DFT results

Al3Ga2NP4 (Cm), (100) biaxial strain, ε_∥ = -1.5%, ε_⊥ = 0
functional: GFN1-xTB (tight binding)
E_strain: 5.050 meV atom⁻¹
avg. in-plane stress (+ = tension): -2.839 GPa

YGe2SbTe5 (P3m1), -1.5% isotropic strain within the (0001) plane
functional: rev-vdW-DF2
calculated minimum direct band gap: 0.561 eV

cubic perovskite sodium antimonate
functional: vdW-DF2
remark: doubtful: it includes the strain energy of another functional's geometry
E_form: -1.24 eV per atom

PdCuNi2Co2 (P3m1), ε_[0001] = -1%, uniaxial
functional: EAM (force field)
E_strain: 0.873 meV atom⁻¹
uniaxial stress (+ tensile, − compressive): -2.341 GPa

trigonal magnesium antimonide, -3% isotropic strain within the (10-10) plane
functional: LAK
calculated band gap E_g: 0.28 eV
expt.: unstrained Mg3Sb2 (P-3m1): band gap = 0.82 eV (0 K)

Al5CoMoTi (P4/mmm), ε_[100] = +0.5%, uniaxial
functional: SevenNet-l3i5 (machine-learned potential)
volume per atom: 14.8 Å³ per atom

SnGeSiN4 (Pm)
functional: GGA-PBE
remark: doubtful
reciprocal of the direction-averaged inverse hole effective mass: 2.217 m_0

Au2Ag4Cl5Br (P3m1)
functional: GGA-PBE
E_form: -0.28 eV per atom

RhIr (P4/mmm), -0.75% isotropic strain within the (001) plane
functional: PET-OMAD-S (machine-learned potential)
E_strain: 3.256 meV atom⁻¹
avg. in-plane stress (+ = tension): -5.023 GPa

YAg2 (Fd-3m), lattice fixed to that of Li2Y
functional: GGA-PBE
B_0: 51 GPa

Al4P3As (I-42m), (001) biaxial strain, ε_∥ = +1%, ε_⊥ = 0
functional: GGA-PBEsol
avg. NN distance r_NN: 2.395 Å
minimum first-shell distance around P: 2.383 Å
maximum distance from P to its first-shell neighbors: 2.394 Å

Sn3Si2Ge5 (R3m), ε_[0001] = +1.6%, uniaxial
functional: GGA-PBE
average transverse strain: -0.289 %

NbMo5N6 (P-3m1)
functional: PET-OMat-S (machine-learned potential)
Hill-averaged shear modulus G_H: 206.9 GPa
isotropic Young's modulus in the Voigt–Reuss–Hill (VRH) scheme: 514.6 GPa
C11: 514.0 GPa
C12: 203.5 GPa
C13: 217.5 GPa
C33: 753.6 GPa

Sn4PbTe5 (I4/mmm)
functional: GGA-PBEsol
a-axis length: 4.473 Å
unit-cell parameter c: 31.59 Å
density ρ: 6.935 g/cm^3
avg. NN distance r_NN: 3.140 Å
minimum first-shell distance around Sn: 3.127 Å
maximum distance from Sn to its first-shell neighbors: 3.168 Å

Ta3Al3N8 (P-6), at p = 10 GPa
functional: CHGNet 0.3.0 (machine-learned potential)
volume per atom: 12.3 Å³ per atom

PtPdSi (P-62m), -1% biaxial strain in the (0001) plane
functional: r2SCAN+SOC
volume per atom: 14.3 Å³ per atom